According to GGA-PBEsol, the (11-20) surface of Ru2PtNi (R3m) (5.3 Å film) has an electron work function of 4.83 eV.
According to r²SCAN, the (11-20) surface of Ti2In (P63/mmc) (7.0 Å film) has an electron work function of 4.44 eV.